Calculated properties

We ran HSE06 on Sc on Se's site in free-standing monolayer 2H-WSe2 (remark: such sites, shapes and spins missed their lab check) and found that its d_min(Sc–W) in charge state -1 is 2.76 Å and its Bader (QTAIM) charge of the Sc atom, q = -1 is 1.38 e.